Computed values

Crystal; Space group; Theory; Result
KHI2; R-3m; HSE; effective mass of electrons 0.42 m_0
Sr₂HfSe₄; I4/mmm; MVS; directional harmonic mean hole mass ⟨1/m_h*⟩⁻¹ 0.689 m_0